First-principles data

[r²SCAN molecular dynamics] β-Si3N4(10-10) surface, modified from bare by replacing 2 N with 3 O (0.8 nm⁻²), recoil ejection of Si from the surface, kick along the outward normal to the Si atom, which has 3 Si-N and 1 Si-O bonds to the surface and lies 2.20 Å below the highest atom, 1.32 nm² cell at 0 K, one trajectory after a recoil of 22.26 eV: normal kinetic energy of the Si atom at 4.44 fs = 20.14 eV, normal kinetic energy of the Si atom at 9.16 fs = 17.59 eV, normal kinetic energy of the Si atom at 13.32 fs = 15.93 eV, normal kinetic energy of the Si atom at 18.73 fs = 12.73 eV, normal kinetic energy of the Si atom at 23.74 fs = 10.28 eV, normal kinetic energy of the Si atom at 30.65 fs = 7.08 eV